Q: What does PET-OMat-S (machine-learned potential) give for TaWMo₂Si₈ in Cmm2?
A: The V/N is 13.9 Å³ per atom.

Task: estimate the mBJ result for YScAl₂N₄ in Cmmm.
Answer: electron effective mass m* 0.37 m₀

Q: What does r2SCAN+rVV10 give for Ca₃S₂Se (112̄0) in P6̄m2 (10.0 Å film)?
A: The IP is 4.63 eV.

Task: estimate the PBEsol result for Zn replacing Au (ZnAu) in AuIn₂Sn₂ in Aea2 (16.7% Zn).
Answer: N(E) within ~0.4 eV of EF 0.418 states/eV per atom

Q: What does PBE give for RbKH₂In₂B₂P₄O₁₈ in P1?
A: The alloy formation enthalpy from the P1̄ parent compounds KHInBP₂O₉ and RbHInBP₂O₉ is 0.468 meV per atom.

Q: What does r2SCAN give for In3AsP2 in Cc?
A: The average distance from In to its 4 nearest neighbors is 2.587 Å.

Q: What does r2SCAN give for CaFe2PAs in I4mm?
A: The N(E) within ~0.4 eV of EF is 0.489 states/eV per atom.

Q: What does PBE+D3(BJ) give for a two-dimensional crystal of AuBiAsCl in R3m (3 layers)?
A: The cleaving energy is 0.57 J/m^2.

Q: What does PBEsol give for Pd₂AgSn₂ (112̄0) in P3m1 (8.9 Å film)?
A: The work function φ is 4.61 eV.

Q: What does SevenNet-0 (machine-learned potential) give for B20 RuGe (001) (7.3 Å film)?
A: The surface energy per unit area is 1.18 J/m^2.

Task: estimate the PET-OMat-S (machine-learned potential) result for Pb₂SSe (112̄0) in R3̄m (4.3 Å film).
Answer: surface energy per unit area 0.18 J/m^2

Q: What does PET-OMat-S+D3(BJ) (machine-learned potential) give for BiSbTe₃ in C2/m?
A: The E_f is -0.18 eV/atom.

Task: estimate the r2SCAN result for the (010) surface of BaAu2PbO4 in C2/m (9.5 Å film).
Answer: IP 4.83 eV

Q: What does rSCAN give for Sc replacing Ta (ScTa) in TiTaSi₄ in F222 (16.7% Sc)?
A: The N(E) within ~0.4 eV of EF is 0.261 states/eV per atom.

Q: What does PBE give for CuPt-ordered InGaSb₂ (112̄0) (11.4 Å film)?
A: The electron affinity is 4.07 eV.

Task: estimate the PBE+D3(BJ) result for As replacing S (AsS) in WSSe in P3̄m1 (1 in 8).
Answer: energy of substitution 2.06 eV